First-principles data

crystal & symmetry & system & functional & remark & result \\
\hline
(0001) face of wurtzite-structure ZnO after hydroxylation, carrying 5.6 OH bridges per nm² & - & surface Zn atom (bonded to 3 O, and to O of the adsorbate; 1.2 Å below the adsorbate-free surface's top heavy atom) beside reacted EtOH (split into C2H5O (on Zn) and H (on O)), 0.92 nm⁻² coverage & HSE06 ΔSCF on r²SCAN+rVV10 geometries & the slab has an unscreened polarization field; the slab's own field lowers the top's lines by roughly 0.2 eV against the substrate's; other products may be lower & Zn 2p3/2 binding energy shift relative to the substrate peak 0.15 eV \\
alpha-quartz silica & P3$_{2}$21, trigonal & $\mathrm{Ge_{Si}}$-$\mathrm{B_{Si}}$ associate, charge +1, spin 1, about C1 symmetry, nucleus: Ge with 4 O at 1.71 to 1.79 Å, part of the defect, 3.55 Å from the atom with the most spin & PBEsol on HSE06 geometries & HSE06, which gave the structure, may spread the hole too far & e²qQ/h of ⁷³Ge -27.8 MHz; site spin magnetisation (Voronoi-cell integration) 0.001 electrons \\
elementary step HCOOH* → HCO* + OH* over Rh(111) in the presence of 9.9 preadsorbed CO species per nm² & - & A = 1.01 nm² & harmonic transition-state theory on r²SCAN+rVV10//rev-vdW-DF2 & the same calculation in rev-vdW-DF2 missed its lab check on clean surfaces' barriers; the barrier may be too high, as the path starts above the reactants' lowest state; the slab's lower magnetic state isn't used & log₁₀ of the forward rate constant k$_{f}$ (s⁻¹) at 200 °C -2.3; log₁₀ of the forward rate constant k$_{f}$ (s⁻¹) at 300 °C 0.1; log₁₀ of the forward rate constant k$_{f}$ (s⁻¹) at 400 °C 1.9; log10 of the backward rate constant in site⁻¹ s⁻¹ at 300 °C and unit coverages 5.3; log10(reaction probability per collision from the gas) at 300 °C, site blocking by the layer ignored -7.0 \\
pristine Mo(110) & - & reaction HfCp(NMe2)3 → Hf(NMe2)3* + C5H5* (HfCp(NMe2)3 = (cyclopentadienyl)tris(dimethylamido)hafnium), 1.12 nm² periodic slab, gas held at 10 Pa & transition-state theory on rev-vdW-DF2//r²SCAN+rVV10 & this method missed its lab check on sticking probabilities; a higher saddle may lie on the way; crowded by its periodic images; the saddle covers only part of the step; with estimated vibrations & log10(k/s⁻¹) from the adsorbed state at 250 °C 5.6 \\